Simulation summary

| Formula | Symmetry | Theory | Remark | Energy relative to the composition-weighted average of ScBiS₂ and ScSbS₂ in their C2/c forms [meV per atom] |
|---|---|---|---|---|
| BiSc₂SbS₄ | No. 5 | LDA | doubtful: it includes the strain energy of another functional's geometry | -0.158 |